Computed values

Q: What does ωB97M-V/SMD//B3LYP-D4 give for the aqueous cleavage of the Si-Si bond of Si(OH)3-SiH2CH3 (a cluster model of carbon-doped silicon) by HF (3 extra explicit H2O, [etchant] = 1 M, associative pathway) (remark: this method missed its lab check)?
A: The electronic energy of the reactant complex relative to the separated reactants is -30.6 kJ/mol, the electronic energy of the first transition state relative to the separated reactants (Si-F forms) is -6.0 kJ/mol, the electronic energy of the intermediate relative to the separated reactants (adduct) is -20.4 kJ/mol, the electronic energy of the second transition state relative to the separated reactants (Si-Si breaks and 3 H transfers) is 48.2 kJ/mol and the electronic energy of the product complex relative to the separated reactants is -167.5 kJ/mol.

Task: estimate the ωB97M-V/SMD//B3LYP-D4 result for the aqueous cleavage of the Al-O bond of AlCl2(H2O)-OAl(OH)2(H2O) (a cluster model of Al2O3) by H3PO4 (3 further explicit waters, etchant at 1 mol/L, a path on which the metal first binds the new group) (remark: this method missed its lab check; includes the metal's uptake of water; the metal may hold too few waters; forms with a further bridge, which can be much lower, were left out).
Answer: electronic energy of the reactant complex relative to the separated reactants -138.6 kJ/mol, electronic energy of the first transition state relative to the separated reactants (Al-O forms) -108.2 kJ/mol, electronic energy of the intermediate relative to the separated reactants (with the bond whole and a new group other than water on the metal) -146.6 kJ/mol, electronic energy of the second transition state relative to the separated reactants (Al-O breaks) -124.3 kJ/mol and electronic energy of the product complex relative to the separated reactants -137.4 kJ/mol

Task: estimate the ωB97M-V/SMD//B3LYP-D4 result for SiH₂(GeH₃)–GeH₃ + H2O (aqueous Si–Ge cleavage, SiGe cluster model) (associative route in pure H₂O, 6 explicit waters in addition to the reactants) (remark: this method missed its lab check).
Answer: electronic energy of the reactant complex relative to the separated reactants -27.3 kJ/mol, electronic energy of the first transition state relative to the separated reactants (Si-O forms and 2 H transfers) 54.4 kJ/mol, electronic energy of the first intermediate relative to the separated reactants (adduct) 46.0 kJ/mol, electronic energy of the second transition state relative to the separated reactants (Si-Ge breaks) 50.5 kJ/mol, electronic energy of the second intermediate relative to the separated reactants (with the bond broken and a new group on the center) 48.0 kJ/mol and electronic energy of the third transition state relative to the separated reactants (2 H transfers) 58.3 kJ/mol

Q: What does ωB97M-V/SMD//B3LYP-D4 give for the oxidation of the Si-Sn bond in the SiGeSn cluster model SiH₃-SnH₃ by aqueous peracetic acid (1 M etchant, +3 explicit H2O, multi-step oxidation) (remark: this method missed its lab check)?
A: The electronic energy of the reactant complex relative to the separated reactants is -26.0 kJ/mol, the electronic energy of the intermediate relative to the separated reactants (adduct) is 36.5 kJ/mol, the electronic energy of the second transition state relative to the separated reactants (Sn-O forms, Si-Sn breaks, O-O breaks and H transfer) is 54.2 kJ/mol and the electronic energy of the product complex relative to the separated reactants is -463.8 kJ/mol.